Formula; Space group; Functional; Result
B1 Br1 N2 Sr2; R-3m; PBE; volume 22 Å³/atom
ordered CdBr1.5I0.5; P-6m2; TPSS; hole mass (harmonic mean over directions) 1.732 m_e